According to GGA-PBEsol, Al₅P₃As₂ [R3m] ((0001)-plane biaxial strain: +2.4%, cell clamped out of plane) has an energy relative to the unstrained structure of 14.32 meV per atom and a half-trace of the in-plane stress tensor (compression negative) of 4.305 GPa.